Q: What does PET-OMat-S (machine-learned potential) give for Ti<sub>4</sub>FeS<sub>8</sub> (No. 216)?
A: The formation energy per atom is -1.18 eV per atom.

Q: What does MACE-MPA-0 (machine-learned potential) give for Na<sub>3</sub>CuBr<sub>4</sub> (No. 215)?
A: The formation energy per atom is -1.31 eV per atom.

Q: What does PBE+D3(BJ) give for Hf<sub>2</sub>CTe<sub>2</sub> (No. 139)?
A: The formation energy per atom is -0.49 eV per atom.

Task: estimate the vdW-DF result for BaSrGe2S6 (P-6m2) (remark: doubtful: it includes the strain energy of another functional's geometry).
Answer: formation energy per atom -1.03 eV per atom

Task: estimate the MACE-MPA-0 (machine-learned potential) result for Sr<sub>3</sub>Zr<sub>2</sub>HfO<sub>9</sub> (No. 164).
Answer: formation energy per atom -3.41 eV per atom

Q: What does PBE give for TiTaNbC3 (P-3m1) (P-3m1 order with 33% unlike pairs)?
A: The formation energy per atom is -0.75 eV per atom.

Q: What does PBE+D3 give for Mg<sub>2</sub>Cl<sub>3</sub>Br (No. 156) (remark: doubtful: it includes the strain energy of another functional's geometry)?
A: The formation energy per atom is -1.91 eV per atom.

Q: What does r²SCAN give for Ti<sub>4</sub>GaC<sub>2</sub>Bi (No. 187) (remark: doubtful: it includes the strain energy of another functional's geometry)?
A: The formation energy per atom is -0.72 eV per atom.

Q: What does PBEsol give for PbSrZr<sub>2</sub>O<sub>6</sub> (No. 38)?
A: The formation energy per atom is -2.93 eV per atom.

Task: estimate the PBE result for Bi<sub>2</sub>RuFeO<sub>6</sub> (No. 146).
Answer: formation energy per atom -1.05 eV per atom

Task: estimate the SCAN result for C14 Laves phase TaFe<sub>2</sub> (remark: doubtful: it includes the strain energy of another functional's geometry).
Answer: formation energy per atom -0.11 eV per atom
Experimentally, it has a formation enthalpy of -13.8 kcal/mol (298 K).

Q: What does PET-OMat-S (machine-learned potential) give for SnSi<sub>9</sub> (No. 44)?
A: The formation energy per atom is 0.05 eV per atom.

Q: What does MACE-MPA-0+D3(BJ) (machine-learned potential) give for Zn<sub>4</sub>GeSi<sub>3</sub>Sb<sub>8</sub> (No. 81)?
A: The formation energy per atom is 0.09 eV per atom.

Q: What does MACE-MPA-0 (machine-learned potential) give for CdSnO<sub>2</sub> (No. 129) (remark: doubtful: it includes the strain energy of another functional's geometry)?
A: The formation energy per atom is -1.13 eV per atom.

Task: estimate the PBE result for Cu3Au-type TaIr<sub>3</sub>.
Answer: formation energy per atom -0.69 eV per atom

Task: estimate the PBE+D3(BJ) result for BiVS4 (P-6m2).
Answer: formation energy per atom -0.34 eV per atom

Task: estimate the PBE result for orthorhombic sodium borofluoride (remark: doubtful: it includes the strain energy of another functional's geometry).
Answer: formation energy per atom -2.90 eV per atom
Experimentally, it has a formation enthalpy of -1844.7 kJ/mol (298 K).

Task: estimate the RPBE result for Rb5Ag3 (P3m1).
Answer: formation energy per atom 0.08 eV per atom

Task: estimate the PBE result for SmLa<sub>3</sub>Ni<sub>4</sub>Si<sub>4</sub> (No. 99).
Answer: formation energy per atom -0.72 eV per atom

Task: estimate the SevenNet-0 (machine-learned potential) result for In<sub>3</sub>Al<sub>2</sub>BAs<sub>6</sub> (No. 8).
Answer: formation energy per atom -0.15 eV per atom

Task: estimate the PBE result for HfZrGe<sub>2</sub>O<sub>8</sub> (No. 8).
Answer: formation energy per atom -2.46 eV per atom

Q: What does PBEsol give for Nb<sub>2</sub>Si<sub>4</sub>C<sub>3</sub>Ge<sub>3</sub> (No. 156)?
A: The formation energy per atom is 0.20 eV per atom.

Q: What does PBE give for NbTi<sub>3</sub>Si<sub>4</sub> (No. 47)?
A: The formation energy per atom is -0.48 eV per atom.

Task: estimate the PBE result for Cd<sub>6</sub>B<sub>2</sub>C<sub>3</sub>O<sub>3</sub> (No. 25).
Answer: formation energy per atom 0.05 eV per atom

Q: What does PBE give for FeSb2O4 (P42/mbc)?
A: The formation energy per atom is -1.21 eV per atom.

Q: What does PBEsol give for copper indium oxide (CuInO<sub>2</sub>) (No. 156)?
A: The formation energy per atom is -0.90 eV per atom.

Task: estimate the PET-OMat-S (machine-learned potential) result for SiC (C2).
Answer: formation energy per atom 0.45 eV per atom
Measurements on SiC (phase not stated) find a formation enthalpy of -65.3 kJ/mol (298 K, marked uncertain).

Q: What does rev-vdW-DF2 give for SnWS<sub>2</sub>Se<sub>2</sub> (No. 156)?
A: The formation energy per atom is -0.34 eV per atom.

Q: What does PBEsol give for chalcopyrite zinc tin diarsenide?
A: The formation energy per atom is -0.15 eV per atom.
Experimentally, it has a formation enthalpy of -0.152 eV/atom.

Q: What does r²SCAN give for GaAlAsSb (No. 156) (remark: doubtful: it includes the strain energy of another functional's geometry)?
A: The formation energy per atom is -0.31 eV per atom.

Task: estimate the PBEsol result for Ga<sub>2</sub>PSb (No. 166).
Answer: formation energy per atom -0.04 eV per atom

Q: What does PBEsol give for PbZnS2 (P3m1)?
A: The formation energy per atom is -0.51 eV per atom.